crystal & symmetry & case & theory & remark & result \\
\hline
Pd2AuSe3 & P-3m1 & Bi substituting for Au, 1 in 6 & rev-vdW-DF2 & doubtful: it includes the strain energy of another functional's geometry & substitution energy -1.02 eV \\
Cr4N & Fdd2 & (010) surface, 9.2 Å film & PBEsol & - & surface energy 3.19 J/m2 \\
CuCo$_8$ & No. 139 & neutral Co-site vacancy (VCo) (next to 11 Co and 1 Cu), 27-atom cell, Cu-rich & WC & doubtful: it includes the strain energy of another functional's geometry & defect formation energy 2.21 eV \\
Sr$_4$O$_3$F$_2$ (001) & No. 12 & 15.3 Å film & LDA & - & electron affinity 1.72 eV \\
Al$_5$In & No. 123 & - & mTASK & doubtful & density of states within about 0.4 eV of the Fermi level 0.329 states/eV per atom \\
Sn$_6$Ir$_4$Zr (001) & No. 121 & 9.6 Å film & PBEsol & - & calculated band gap 0.00 eV \\
Ni$_4$Zr$_3$Ge$_2$Si$_2$ & No. 12 & neutral Ni-on-Ge antisite defect (NiGe), 33-atom cell, from the pure elements & PBEsol & doubtful: it relaxed to a cell whose proportions differ from the given one's by over 8% & defect formation energy 1.55 eV \\
CuTeSe & P213 & P substituting for Se, 25% P & rSCAN & - & density of states within about 0.4 eV of the Fermi level 0.614 states/eV per atom \\
In$_5$NiCo$_4$ & No. 123 & - & PBEsol & - & net moment 0.18 μB/atom \\
La$_4$Ge$_3$ & No. 220 & neutral La interstitial (La$_{i}$), 28-atom cell & r²SCAN+SOC & doubtful & density of states within about 0.4 eV of the Fermi level 0.548 states/eV per atom \\
TlGeI$_3$ & No. 62 & Pb dopant on a Tl site (PbTl), 1 in 8 & MACE-MPA-0 (machine-learned potential) & - & substitution energy 0.40 eV \\
CuAl3 & R-3m & (11-20) surface, 7.0 Å film & HSE06 & - & calculated band gap 0.00 eV \\
Ga$_3$In$_4$Sb$_7$ & No. 44 & - & HSE06 & - & calculated widest gap near the Fermi level 0.339 eV; calculated gap between filled and empty levels 0.339 eV \\
ordered Mg$_{0.4}$Cd$_{0.6}$S & No. 160 & neutral Mg-site vacancy (VMg) (site 1 of 2), 30-atom cell & PBEsol & doubtful: the moment doesn't fit the electron count, so bands are partly filled on this k-mesh & net spin moment of the cell 1.75 μB; largest spin moment on one atom 0.291 μB \\
strontium indate & No. 227 & - & PBEsol & - & energy of formation -2.00 eV/atom \\
orthorhombic Cd3SSeTe (100) & Imm2 & 8.7 Å film & GLLB-SC & - & calculated band gap 2.23 eV \\
Zr2PS2 & R-3m & - & HSE06+D3(BJ) & - & calculated band gap 0.00 eV \\
PdKCsH$_2$ & No. 107 & neutral K-on-Cs antisite defect (KCs), 25-atom cell & HSE06 & - & calculated widest gap near the Fermi level 1.669 eV; calculated gap between filled and empty levels 1.669 eV \\
trigonal ScTlGeBr6 & P312 & - & PBEsol & - & energy of formation -1.28 eV/atom \\
BiGaZr$_6$ & No. 200 & Y dopant on a Zr site (YZr), 1 in 24 & MACE-MPA-0 (machine-learned potential) & - & substitution energy 0.30 eV \\
orthorhombic bismuth trifluoride (100) & - & 16.3 Å film & vdW-DF3-opt1 & - & ionization energy 7.55 eV \\
MnTa2S6 & C2/m & - & HSEsol & - & net moment 0.13 μB/atom \\
AgPt$_2$ & - & slab cut parallel to the (11$\bar{2}$0) plane, about 12 Å thick ({110} on the underlying cubic axes), with Cu for the outermost Ag & r2SCAN & - & density of states within about 0.2 eV of the Fermi level 1.097 states/eV per atom \\
ZnAs2 & P43212 & (100) surface, 8.0 Å film & HISS & - & ionization energy 5.00 eV \\